Simulation summary

RPBE//r2SCAN+rVV10 predicts that the reaction SiCl4(g) → SiCl3* + Cl* (dissociative adsorption) at neighbouring atoms of two dimers in one row (bare Si and bare Si) on otherwise H-covered Si(001) with a (2×1) reconstruction (2.36 nm² surface cell) (remark: not checked against measurements) has an adsorption energy before reaction (negative if bound) of 0.27 eV and a reaction energy (from the separated reactants to the product) of -1.75 eV. binary-encounter-Bethe (BEB) theory on G0W0 levels//ωB97X-D3(BJ) predicts that gaseous PMe2(NEt2) (name: (diethylamino)dimethylphosphine) (remark: not checked against measurements) has an electron-impact ionization rate coefficient (Maxwellian electrons, kT = 2 eV) of 8.5e-16 m³/s, an electron-impact ionization rate coefficient (Maxwellian electrons, kT = 3 eV) of 5.9e-15 m³/s, an electron-impact ionization rate coefficient (Maxwellian electrons, kT = 5 eV) of 3.5e-14 m³/s and an electron-impact ionization rate coefficient (Maxwellian electrons, kT = 10 eV) of 1.8e-13 m³/s. HSE predicts that fluorine substituting for oxygen complexed with scandium substituting for hafnium in monoclinic HfO2 (charge +1, spin 1/2, on the O site with 3 Hf at a mean 2.08 Å, about C1 symmetry, nucleus: Hf with 7 O at 2.04 to 2.23 Å, 2.23 Å from the atom with the most spin) (remark: the isotropic part lacks core polarization) has a principal ¹⁷⁷Hf hyperfine value (smallest in size) of -13.4 MHz, a principal ¹⁷⁷Hf hyperfine value (middle in size) of -14.3 MHz and a principal ¹⁷⁷Hf hyperfine value (largest in size) of -15.8 MHz. HSE06 on r2SCAN geometries predicts that GaAlAs2 (P-4m2) with Si on 6.25% of the Ga sites (6.8×10²⁰ cm⁻³) (ordered alloy, periodic array of neutral dopants, at the undoped r2SCAN lattice, no spin-orbit coupling) (remark: not checked against measurements) has an energy of the conduction valley at Γ relative to the band edge (undoped host) of 0.051 eV, a change on doping in the energy of the conduction valley at Γ relative to the band edge of 0.019 eV, an energy of the conduction valley at 0.94 of the way from Γ to M relative to the band edge (undoped host) of 0.254 eV and a change on doping in the energy of the conduction valley at 0.94 of the way from Γ to M relative to the band edge of 0.054 eV. PBE0-D3(BJ)//ωB97X-D3(BJ) gives the entrance-channel complex of the gas-phase AlCl3 + HBr → AlBrCl2 + HCl protolysis (total electron spin 0) (remark: not checked against measurements) an enthalpy at 298 K relative to the separated reactants of -37.3 kJ/mol. r2SCAN+rVV10 gives the reaction Zn-O + H2S → Zn-SH + H-O of one molecule with one Zn-O bond in amorphous InGaZnO4 (at one 2 Å bond picked for a low transition state, with the attacked Zn bonded to 4 O, and the leaving O to 1 Ga, 2 Zn and 1 In at angles of 111°, 120° and 122° to the bond) (remark: a learned potential made the glass; other bonds change too; the molecule falls apart with next to no barrier) a zero-point correction to the reaction energy (from the free gas and the empty glass) of 0.16 eV. r2SCAN+rVV10//rev-vdW-DF2 gives the reaction IrCl3* + Si* → IrCl2* + SiCl* on Si-terminated IrSi(011) (axes b < a < c) precovered with 7.6 Si per nm² (surface cell area 1.57 nm²) (remark: the same calculation in rev-vdW-DF2 missed its lab check on clean surfaces' barriers; an adsorbed state may be short-lived; it may split as it lands; the surface itself rearranges) an activation barrier from the separately adsorbed reactants of 1.01 eV. r²SCAN gives an In atom (bonded to 6 O; 2.71 Å from the defect) at interstitial H (charge +1; as a hydroxyl; nearest metals In at 2.7 Å, In at 2.8 Å, Zn at 2.8 Å, In at 2.9 Å and In at 3.1 Å) in amorphous In-Zn-O with In:Zn = 2:1 (remark: such values missed their lab check, which had only other elements; a learned potential made the glass) a quadrupole coupling C_Q of ¹¹⁵In of -256 MHz and a field-gradient asymmetry η of 0.44. rev-vdW-DF2 with spin-orbit coupling predicts that a 5-layer stack of MoSe2 in AbA CaC AbA BcB CaC stacking (sites lettered from the bottom, anions in capitals) (remark: not checked against measurements) has a conduction band minimum relative to the vacuum above (at 0.56 of the way from Γ to K) of -4.431 eV, a share of the conduction band minimum on layer 1 from the bottom of 14 %, a share of the conduction band minimum on layer 2 from the bottom of 42 %, a share of the conduction band minimum on layer 3 from the bottom of 30 %, a share of the conduction band minimum on layer 4 from the bottom of 12 % and a share of the conduction band minimum on layer 5 from the bottom of 2 %. HSE06 on r2SCAN+rVV10 geometries gives GaN (wurtzite), Sr content 12.5% and Ge content 12.5% of cation sites (σ = 0, Ga36Sr6Ge6N48 SQS (one configuration), homogeneous P reversal, wurtzite → h-BN-like → inverted wurtzite) (remark: not checked against measurements) a switching barrier of 438.9 meV per formula unit. HSE gives lithium substituting for gallium complexed with zirconium substituting for gallium in monoclinic Ga2O3 (charge +1, spin 1, on the Ga site with 4 O at a mean 1.84 Å and the Ga site with 6 O at a mean 2.00 Å, about C1 symmetry, nucleus: O with 2 Ga at 1.89 to 2.01 Å and 1 Li at 1.92 Å, 2.99 Å from the atom with the most spin) an isotropic ¹⁷O hyperfine coupling a of -29.4 MHz, an axial ¹⁷O hyperfine coupling b (A∥ = a + 2b) of -63.7 MHz, a quadrupole coupling eQVzz/h of ¹⁷O of -12.7 MHz, a field-gradient asymmetry η of 0.52, a net spin on the atom (in its Voronoi cell) of 0.838 electrons and a net s spin on the atom (in its PAW sphere) of 0.013 electrons. r²SCAN gives an N vacancy near the Si2N2O-on-Si(001) interface after F addition to the defect (Si side of interface 1, d = 0.2 Å) (remark: one site in one model; not checked against measurements) a binding energy (positive if bound) relative to a free F atom (charge 0 before and after) of 5.21 eV, a binding energy (positive if bound) relative to a free F atom (charge -1 before and after) of 4.28 eV, a binding energy (positive if bound) relative to a free F atom (Fermi level at mid-gap of Si) of 5.21 eV and a binding energy (positive if bound) relative to a free F atom (Fermi level at the CBM of Si) of 4.98 eV. RPBE on rescaled r2SCAN geometries predicts that an isolated 0.39 nm thick (101) slab of Ta2Si [I4/mcm, #140] (slab of 6 atomic planes cleaved to leave Ta 0.34 Å above the underlying Si plane on each face, conduction along [010] at 300 K) (remark: not checked against measurements) has a ballistic conductance per width (Fermi level shifted by -0.2 eV) of 4.47 G₀/nm, a ballistic conductance per width (Fermi level shifted by -0.1 eV) of 3.91 G₀/nm, a ballistic conductance per width (Fermi level shifted by +0.1 eV) of 3.16 G₀/nm and a ballistic conductance per width (Fermi level shifted by +0.2 eV) of 2.67 G₀/nm. ωB97M-V/SMD//B3LYP-D4 with 12 explicit outer waters and a learned potential's vibrations gives the aqueous conversion of [Ti(C2H8O7P2)(OH)2(H2O)2]²⁺ (octahedral, singlet, ligand bound by 2 phosphoryl O, protonated at alcohol O and phosphoryl O ×4) to [Ti(C2H7O7P2)(OH)(H2O)3]²⁺ (octahedral, singlet, ligand bound by 2 phosphoryl O, protonated at alcohol O and phosphoryl O ×3) (balanced by liquid water; ligand, in any protonation state: 1-hydroxyethane-1,1-diphosphonate) (remark: not checked against measurements; unsure by about 10 kJ/mol; a species often fell apart among outer waters) a standard Gibbs energy change at 25 °C of 16.0 kJ/mol. r2SCAN+rVV10//rev-vdW-DF2 gives Si3H8(ads) → SiH3SiH2SiH2(ads) + H(ads) on NbSi2(10-12) (Si termination, F precoverage 16.3 nm⁻²) (surface cell area 1.53 nm²) (remark: the same calculation in rev-vdW-DF2 missed its lab check on clean surfaces' barriers; the layer has a lower arrangement that the search missed; the barrier may be far too high, as the path may not begin at the reactant's lowest pose; the surface itself rearranges; counts from the reactant's rearranged layer; the top may be too high, as its layer is in a higher form than the reactant's; may include a further rebuilding of the surface; it binds differently on the clean surface) an energy of the transition state less that on the clean surface, both relative to the gas of 3.20 eV. r2SCAN+rVV10 predicts that one Zr atom on free-standing monolayer 1T-PtSe2 with two Se vacancies, one in each face and as close as they can be (where it lands, in a periodic sheet of 46 atoms) has a highest filled level relative to the vacuum (on the atom's side) of -5.31 eV and a lowest empty level relative to the vacuum (on the atom's side) of -4.32 eV.